compound & space group & system & observed & functional & remark & calculated E$_g$ [eV] \\
\hline
AsFLaRh & #129 & (101) face, 10.9 Å slab & - & MS-B86bl & - & 0.00 \\
O$_2$PbS$_2$SrZn$_2$ & #156 & two-dimensional crystal, 1 ML & - & HSE06 & - & 1.59 \\
EuI2 & P21/c & (010) surface, 8.1 Å film & - & HISS & - & 3.63 \\
FeInTi$_2$ & #123 & - & - & HSE06 & - & 0.00 \\
Mg$_2$Pb$_2$S$_5$Sn & #160 & - & - & HISS & - & 0.91 \\
CsCl-type RuV & - & (110) face, 12.6 Å slab & bulk RuV (CsCl type, Pm-3m): band gap 0 eV (a metal, no gap) & HSE12s & - & 0.00 \\
MoO$_4$Y & #141 & - & - & PBEsol+DMFT & - & 0.00 \\
rhenium trioxide (ReO$_3$) & #191 & (10$\bar{1}$0) face, 15.4 Å slab & bulk ReO3 (Pm-3m): band gap 0 eV (metallic, no gap) & PBEsol & - & 0.00 \\
LiC$_2$HO$_2$ & #2 & (010) face, 9.4 Å slab & - & HSE06 & - & 4.74 \\
Bi$_2$Br$_7$Rb & #2 & (010) face, 9.1 Å slab & - & r2SCAN & - & 3.32 \\
MgIn3Sn2 & Cmmm & (010) surface, 21.4 Å film & - & HISS & - & 0.00 \\
Mo$_3$NbTi$_2$ & #38 & (010) face, 6.5 Å slab & - & HISS & - & 0.00 \\
AgCu$_2$ & #164 & (11$\bar{2}$0) face, 5.4 Å slab & - & SG4 & - & 0.00 \\
ordered Cd$_{0.4}$Zn$_{0.6}$Se & #119 & (100) face, 6.1 Å slab & - & r2SCAN & - & 1.99 \\
O$_4$PtRu & #14 & - & - & HSE06 & doubtful & 0.43 \\
CoSiZr & #11 & (010) face, 7.5 Å slab & - & LDA & - & 0.00 \\